First-principles data

compound	symmetry	case	method	result
LuMgCd2	#225	-	r²SCAN	resistivity at 300 K 8.6 μΩ cm
RbTaWO6	#74	-	r²SCAN	electronic permittivity 4.68
Sc3AlCl3	Pm-3m	-	phonons alone in r2SCAN, at 300 K	mean free path of electrons at 300 K in r2SCAN 13.2 nm
Hf3IrAu2Al3	#189	element: Au	PBEsol, harmonic	lowest optical phonon at Γ (negative if imaginary) by PBEsol 95 cm⁻¹; highest phonon at Γ without the LO shift by PBEsol 371 cm⁻¹; lowest phonon among the waves that double the cell (negative if imaginary) by PBEsol 60 cm⁻¹; most imaginary phonon (negative, or 0 if there is none) by PBEsol 0 cm⁻¹; top of the phonon spectrum by PBEsol 374 cm⁻¹; mean phonon frequency by PBEsol 169 cm⁻¹